- cubic AgMoFr2Cl6 (Fm-3m): optPBE-vdW lowest optical phonon at the zone centre (negative if imaginary) 40.98 cm⁻¹
- monoclinic Sr3BaLi4P4 (C2/m): DFT (PBEsol) formation energy -0.98 eV/atom
- Ga4Te3Se (P3m1), +2.25% shear strain between [0001] and [11-20]: MACE-MPA-0+D3(BJ) (machine-learned potential) lowest optical phonon at the zone centre (negative if imaginary) 19.81 cm⁻¹
- trigonal SnSi2Ge3 (P3m1), (0001)-plane biaxial strain: -1.5%, cell clamped out of plane: MS0 (remark: doubtful: the gap is so narrow that the bands may be crossed or inverted) computed smallest direct gap 0.132 eV
- tetragonal Rh2RuTa (P4/mmm): DFT-LDA density of states within about 0.2 eV of the Fermi level 0.785 states/eV per atom, mean Fermi velocity 4.759 10⁵ m/s
- MgAl2B2O7 (R32): PET-MAD-S 1.6 (machine-learned potential) (remark: without LO-TO splitting) highest zone-center phonon 1269 cm-1
- tetragonal AlIn4P4As (I-4m2): DFT (PBEsol) volume 24.8 Å³/atom
- monoclinic MgNaCsO2 (C2/c): DFT (PBEsol) electron effective mass 0.32 m_e
- orthorhombic Sn2Au (Pnnm), (010)-plane biaxial strain: +3%: PET-OMat-S (machine-learned potential) (remark: doubtful: it relaxed to a cell whose proportions differ from the given one's by over 8%; without LO-TO splitting) highest zone-center phonon 140 cm-1
- trigonal ScIn5N6 (P31m): PET-OMat-S (machine-learned potential) shear modulus (Hill average) 53.96 GPa, Young's modulus (Hill average) 141.0 GPa, elastic constant C11 198.5 GPa, elastic constant C12 91.32 GPa, elastic constant C13 79.94 GPa, elastic constant C33 193.3 GPa
- trigonal AlLaCN2O2 (P3m1): DFT (PBEsol) electron effective mass 1.19 m_e
- TiMnCoSn (F-43m), +1.5% biaxial strain in the (001) plane: r2SCAN meta-GGA (remark: doubtful: the gap is so narrow that the bands may be crossed or inverted) computed smallest direct gap 0.259 eV
- KTlSi (P-6m2): GAM (remark: without LO-TO splitting) highest zone-center phonon 261 cm-1
- LaYCo (Immm): DFT (PBEsol) shear modulus (Hill average) 19.52 GPa, Young's modulus (Hill average) 51.40 GPa, Poisson's ratio (Hill average) 0.316, longitudinal speed of sound in a polycrystal 3.357 km/s, transverse speed of sound in a polycrystal 1.740 km/s, elastic Debye temperature 199.3 K
- tetragonal NbTiN (P4/nmm): PET-OMat-S (machine-learned potential) volume 12.9 Å³/atom
- monoclinic Al2Ti5 (C2/m), at 6 GPa: EAM (force field) volume 16.8 Å³/atom
- monoclinic GaAlIn2As2Sb2 (Pm), (001)-plane biaxial strain: -1.5%: r2SCAN meta-GGA lowest optical phonon at the zone centre (negative if imaginary) 42.88 cm⁻¹
- Zr2NbRuN4 (Pmm2): HSE06 hybrid DFT formation energy -1.02 eV/atom
- trigonal TaCrAs2 (P-3m1): r2SCAN meta-GGA magnetic moment 0.00 μB/atom
- CsCl-type FeV: DFT-LDA density of states within about 0.4 eV of the Fermi level 1.494 states/eV per atom, spin polarisation near the Fermi level 34.95 %, largest spin moment on one atom 0.676 μB [observed: ordered moment 1.14 μB (CsCl type, ordered, for Fe, approximate, derived from sublattice moments of 80% ordered sample)]
- Ga3Al2P2Sb3 (R3m), +0.5% biaxial strain in the (0001) plane: DFT (PBEsol) (remark: without LO-TO splitting) highest zone-center phonon 371 cm-1
- MgCd2SeTe2 (P3m1): HSE06 hybrid DFT computed band gap 1.69 eV
- V5Pb (Cmmm): DFT (PBEsol) formation energy 0.15 eV/atom
- cubic GaCdCaSr (F-43m): SevenNet-0 (machine-learned potential) formation energy -0.37 eV/atom
- tetragonal Al6NiCo3Ti2 (I4mm), at 1.5 GPa: PET-OMAD-S (machine-learned potential) lowest optical phonon at the zone centre (negative if imaginary) 151.7 cm⁻¹
- 1T-zirconium ditelluride (P-3m1), under uniaxial strain of +1.5% in the [1-100] direction: r2SCAN+D3(BJ) volume 31.0 Å³/atom
- tetragonal AlGa2In2Sb5 (I-4m2): PET-OMAD-S (machine-learned potential) elastic constant C44 30.07 GPa, Poisson's ratio (Hill average) 0.278, Vickers hardness (empirical estimate) 3.461 GPa, longitudinal speed of sound in a polycrystal 3.720 km/s, transverse speed of sound in a polycrystal 2.063 km/s, elastic Debye temperature 217.8 K
- Nb2W3Mo4 (P-3m1): r2SCAN+SOC (remark: doubtful: it includes the strain energy of another functional's geometry) formation energy -0.09 eV/atom
- orthorhombic Ge7C (Amm2), (001)-plane biaxial strain: -0.8%: r2SCAN meta-GGA lattice constant a 3.803 Å, lattice constant b 7.605 Å, lattice constant c 10.94 Å, density 5.464 g/cm³, mean distance to the nearest neighbour 2.233 Å, shortest distance from C to its first shell of neighbours 2.078 Å
- monoclinic Au2NiFeLa3 (Cm): AM05 (remark: not the ground state; doubtful: it includes the strain energy of another functional's geometry) formation energy -0.38 eV/atom
- tetragonal Sr4SbBiO (I4mm): HSE06 hybrid DFT formation energy -1.65 eV/atom
- tetragonal Ru3NbTaW (P4mm): r2SCAN meta-GGA density of states within about 0.2 eV of the Fermi level 0.775 states/eV per atom, Drude plasma energy (mean over directions) 4.843 eV, Drude plasma energy (in the basal plane) 5.406 eV, Drude plasma energy (along c) 3.453 eV, resistivity times mean free path, ρλ (mean over directions) 9.971 10⁻¹⁶ Ω m², resistivity times mean free path, ρλ (in the basal plane) 8.291 10⁻¹⁶ Ω m²